| Formula | Case | Theory | Remark | Result |
|---|---|---|---|---|
| amorphous Nb2O5 | reaction Nb-O + CH3OH → Nb-OCH3 + H-O of one molecule with one Nb-O bond, at one 2.05 Å bond picked for a low transition state, with the attacked Nb bonded to 6 O, and the leaving O to 2 Nb at an angle of 135° to the bond | r2SCAN+rVV10 | barely checked against measurements; a learned potential made the glass; probably about 0.2 eV too low, to judge by coupled cluster on molecules; the search is unsure in glasses with a metal; the attacked bond doesn't fully break | E(TS) − E(free molecule) − E(empty glass) 0.10 eV; activation barrier ΔE‡ referenced to the molecule's most stable precursor state at the bond 1.07 eV |
| amorphous Ta2O5 network | reaction Ta-O + H2S → Ta-SH + H-O of one molecule with one Ta-O bond, for one 1.94 Å Ta–O bond selected for low product energy, attacked Ta coordinated by 6 O, leaving O by 2 Ta, Ta–O–Ta angle 133° | rev-vdW-DF2 on r2SCAN+rVV10 geometries | barely checked against measurements; a learned potential made the glass; other bonds change too; probably about 0.2 eV too low, to judge by coupled cluster on molecules; the search is unsure in glasses with a metal; the attacked bond doesn't fully break; a higher saddle may lie on the way | E(TS) − E(free molecule) − E(empty glass) 3.51 eV |